Calculations on a surface Hf atom (bonded to 6 O, and to N of the adsorbate; 1.0 Å below the adsorbate-free surface's top heavy atom) beside reacted ZrCp(NMe2)3 (turned into C11H24N3Zr (with H from the slab, on Hf and O)) on hydroxylated (001) surface of monoclinic HfO₂ with 7.6 bridging OH groups per nm² (at a coverage of 0.95/nm²) with HSE06 ΔSCF on r²SCAN+rVV10 geometries (remark: its lab check passed, but had no case like this; its calibration, in a metal, may not carry over; other products may be lower; less sure for a transition metal in a compound) yield a BE(Hf 4f7/2) relative to E_vac of the surface prior to adsorption (single-line experimental calibration) of 21.56 eV.